DFT results

Within CHGNet 0.3.0 (machine-learned potential), IrCoSr3O6 (space group R-3c, No. 167) is found to have a compression modulus of 90 GPa.
CdHgZn2S4 (space group P3m1) was studied in PBE+D3(BJ), where its electron effective mass equals 0.11 m_e.
Within DFT (PBE), a 2D form of ZrHf2S6 (ε_biax = +1% in plane) is found to have a reciprocal of the direction-averaged inverse hole effective mass of 0.254 m_e.
Within DFT (PBE), YSi2NbO8 (space group I-4m2) (remark: doubtful) is found to have an electron effective mass of 2.35 m_e.
Within PET-OMAD-S (machine-learned potential), Ti2CaBaO6 (space group Amm2, No. 38) is found to have a V/N of 12 Å³ per atom.
Within DFT (PBEsol), SnHf2GeO8 (space group Immm, No. 71) (uniaxially strained by +2.4% along [100]) is found to have a maximum first-shell bond length around hafnium of 2.082 Å and a mean lateral strain ε_lat of -0.783 %.
In2GaAsSb2 (space group Pm) was studied in PET-MAD-S 1.6 (machine-learned potential), where its E_f equals -0.3 eV/atom.
Within DFT (PBEsol), ordered AlAs0.75Sb0.25 (space group R3m, No. 160) (pressurized to 2 GPa) is found to have a reciprocal of the direction-averaged inverse hole effective mass of 0.248 m_e.
Within PET-MAD-S 1.6 (machine-learned potential), AlGa3Sc3N7 (space group Cm, No. 8) is found to have an isotropic shear modulus μ (Hill approximation) of 133.4 GPa, a polycrystalline Young's modulus (Hill) of 332.3 GPa, a ν (Hill average) of 0.246, a longitudinal wave velocity of the polycrystalline aggregate of 8.489 km s⁻¹, a polycrystalline transverse sound velocity of 4.928 km s⁻¹ and a θ_D from elastic constants of 752.4 K.
Within rigid-ion Morse (force field), TiSnBa2O6 (space group P4/mmm, No. 123) (+4.5% equibiaxial strain in (001), other strain components zero) is found to have an E(ε) − E(0) of 52.89 meV per atom and a mean in-plane stress (negative in compression) of 12.41 GPa.
Ta2LuYO8 (space group P2, No. 3) was studied in DFT (PBE), where its reciprocal of the direction-averaged inverse hole effective mass equals 1.905 m_e.
Within DFT (PBE), a 2D form of ordered WSe1.5Te0.5 is found to have a mean in-plane stiffness (2D Young's modulus) of 106.8 N/m.